Task: estimate the rev-vdW-DF2 result for subsurface interstitial O under the stepped Ir(211) surface (the most weakly bound atom of an adsorbed layer of 15.1 O atoms/nm² (11 per cell), with the others left on the surface, most stable site up to 2.15 Å deep).
Answer: maximum host-atom displacement induced by all O atoms in the cell 1.07 Å and host deformation energy E_def (per cell, all O atoms combined) 6.40 eV

Task: estimate the rev-vdW-DF2 result for the transition state for oxygen diffusion into stepped rhodium(211) (the most weakly bound atom of an adsorbed layer of 5.6 O atoms/nm² (4 per cell), with the others left on the surface, between its most stable site up to 2.15 Å deep and that 2.15 to 4.3 Å deep).
Answer: maximum host-atom displacement induced by all O atoms in the cell 0.84 Å and host deformation energy E_def (per cell, all O atoms combined) 3.31 eV

Task: estimate the rev-vdW-DF2 result for the transition state for diffusion of N into the Si-terminated C49-TiSi2(021) surface (axes a < c < b, the most weakly bound atom of an adsorbed layer of 9.8 N atoms/nm² (8 per cell), with the others left on the surface, between its most stable site on the surface and that up to 2.37 Å deep) (remark: the real surface would probably be partly covered by its own adatoms; the layer reconstructs the surface, and other reconstructions may be lower; the highest saddle may be that of a move along the surface).
Answer: maximum host-atom displacement induced by all N atoms in the cell 0.92 Å and host deformation energy E_def (per cell, all N atoms combined) 4.02 eV

Task: estimate the rev-vdW-DF2 result for B adsorbed on Sc-terminated ScSi(010) (axes c < a < b, 1.7 B atoms/nm², most stable site).
Answer: greatest distance moved by a host atom 0.43 Å and lattice distortion energy of the host 1.24 eV

Task: estimate the rev-vdW-DF2 result for an interstitial F atom beneath the Ru(0001) surface (the most weakly bound atom of an adsorbed layer of 5.2 F atoms/nm² (3 per cell), with the others left on the surface, most stable site 2.15 to 4.3 Å deep) (remark: metastable, as a structure with a displaced host atom lies lower).
Answer: maximum host-atom displacement induced by all F atoms in the cell 0.28 Å and host deformation energy E_def (per cell, all F atoms combined) 2.90 eV

Task: estimate the rev-vdW-DF2 result for N_i beneath the ferromagnetic Ni(111) surface (the most weakly bound atom of an adsorbed layer of 4.2 N atoms/nm² (2 per cell), with the others left on the surface, most stable site up to 2.15 Å deep).
Answer: maximum host-atom displacement induced by all N atoms in the cell 0.27 Å and host deformation energy E_def (per cell, all N atoms combined) 0.62 eV

Task: estimate the rev-vdW-DF2 result for the transition state for P diffusion into Mo(111) (1.9 P atoms/nm², between its most stable site on the surface and that 2.15 to 4.3 Å deep) (remark: run without spin, though it may be magnetic; the saddle leads to a state with a displaced host atom).
Answer: greatest distance moved by a host atom 1.02 Å and lattice distortion energy of the host 4.38 eV

Q: What does rev-vdW-DF2 give for atomic fluorine on Cu(100) (the most weakly bound atom of an adsorbed layer of 10.2 F atoms/nm² (6 per cell), with the others left on the surface, most stable site)?
A: The maximum host-atom displacement induced by all F atoms in the cell is 0.09 Å and the host deformation energy E_def (per cell, all F atoms combined) is 0.09 eV.